r²SCAN+rVV10 predicts that RbNaPtC2 [P21/m] has a magnetic moment of 0.00 μ_B/atom. r2SCAN gives rubidium bisulfide [P2_1/m] a magnetic moment of 0.00 μ_B/atom. HSE06 predicts that AgCd2AlTe4 [I-42m] has a magnetic moment of 0.00 μ_B/atom. PBE gives EuAu2In [Fm-3m] a magnetic moment of 0.00 μ_B/atom.